Simulation summary

With vdW-DF-cx, we obtain for a substitutional Bi impurity at the Te site (next to 3 Sb) in GeSb2Te4 (GST-124) (#160) (substitution level 1/16) a computed energy of the lowest unoccupied state relative to the highest occupied state of 0.000 eV.
Calculations on Ga substituting for Si (site 4 of 5) in Ge7Si5 (P3m1) (1 in 15) with GGA-PBEsol yield a computed energy of the lowest unoccupied state relative to the highest occupied state of 0.000 eV.
With PET-OMAD-S (machine-learned potential), we obtain for the (100) face of Hf3CN2 (#12) (14.6 Å thick film) a surface formation energy of 3.5 J/m^2.
Calculations on CoAu3Cu2Sn6 (P-3m1) with GGA-PBEsol yield a lattice parameter a of 4.166 Å, a unit cell dimension c of 15.93 Å, a mass per unit volume of 10.33 g/cm3, an average nearest-neighbor distance of 2.633 Å and a minimum atomic pair distance r_min of 2.419 Å.
With GGA-PBE, we obtain for Nb2CN (#156) (remark: doubtful: it includes the strain energy of another functional's geometry) an enthalpy of formation of -0.4 eV/atom.
Calculations on the (11-20) surface of Mg2Zn2S3Se (P3m1) (5.9 Å film) with WC yield an E_vac − E_CBM of 3.0 eV.
Calculations on the (001) face of α-PbO2-type germanium oxide (#60) (7.2 Å thick film) with GGA-PBEsol (remark: doubtful) yield a surface formation energy of 1.5 J/m^2.
Calculations on the (100) face of ZrCuSi2 (#129) (3.7 Å thick film) with CHGNet 0.3.0 (machine-learned potential) yield a surface formation energy of 1.1 J/m^2.
With r2SCAN meta-GGA, we obtain for a neutral Se-on-Ag antisite defect in chalcopyrite silver indium diselenide (periodic cell with 32 atoms) an average outward displacement of the defect's nearest neighbors of 0.081 Å and a largest atomic shift in the host crystal of 0.792 Å.
With r2SCAN meta-GGA, we obtain for a substitutional Mg impurity at the Ag site in Na3AgIn2 (#227) (substitution level 1/4) a substitution energy of 0.0 eV.
With PBE+D3(BJ), we obtain for a two-dimensional structure of SbBr3 (antimony(III) bromide) (#148) (1-layer slab) an ionization energy of 6.7 eV.
Calculations on a neutral P-on-Lu antisite defect in zircon-type lutetium orthophosphate (36-atom supercell, elemental reference states) with SevenNet-l3i5 (machine-learned potential) yield an energy of formation of 9.4 eV.
With GGA-PBE, we obtain for the (010) face of Zn2SO (#8) (15.6 Å thick film) (remark: doubtful: it includes the strain energy of another functional's geometry) a surface formation energy of 0.4 J/m^2.
Calculations on a substitutional Sb impurity at the Si site (site 5 of 6) in ordered Hf0.25Zr0.25Ti0.5Si2 (#8) (substitution level 1/16) with GGA-PBE yield an electronic density of states near the Fermi level (within about 0.4 eV) of 0.349 states/eV per atom.
Calculations on the (010) face of WNb (#65) (9.1 Å thick film) with r2SCAN meta-GGA yield a work function Φ of 4.7 eV.
Experiment gives unstrained LiCl (Fm-3m) a band gap of 9.5 eV (approximate, exciton absorption not clearly separated, optical absorption). With HSE06@PBE, we obtain for LiCl (Immm) (under +1.6% of biaxial strain in the (110) plane) a computed width of the largest electronic gap close to E_F of 7.647 eV and a computed energy of the lowest unoccupied state relative to the highest occupied state of 7.647 eV.
Calculations on a neutral Ti vacancy in a sheet of TiSe2 (36-atom cell) with r2SCAN meta-GGA yield a computed energy of the lowest unoccupied state relative to the highest occupied state of 0.000 eV.
With WC, we obtain for the (100) surface of CoNiGeSi (P21) (4.6 Å film) an electronic density of states near the Fermi level (within about 0.2 eV) of 0.669 states/eV per atom.
Calculations on InGaNAs (#156) with GGA-PBE yield a cell volume per atom of 20 A^3/atom.
With PET-OMat-S+D3(BJ) (machine-learned potential), we obtain for In2GaAl2N5 (Cm) a compression modulus of 160 GPa.
With r²SCAN+SOC, we obtain for a substitutional W impurity at the Nb site in Zr2NbC2N (#164) (substitution level 1/4) a substitution energy of 1.6 eV.
With GGA-PBEsol, we obtain for a neutral vacancy on the Ni sublattice in pyrite-type nickel disulphide (periodic cell with 24 atoms) an average outward displacement of the defect's nearest neighbors of 0.046 Å and a largest atomic shift in the host crystal of 0.056 Å.
With r2SCAN meta-GGA, we obtain for the (001) surface of beta-TaNO (P21/c) (5.1 Å film) an ionization energy of 7.1 eV.
Calculations on Gd4O4SeS (#10) with GGA-PBE yield a maximum site-projected spin moment of 6.772 μ_B and a mixing enthalpy with respect to P-3m1 Gd2O2Se and P-3m1 Gd2O2S of 4.686 meV/atom.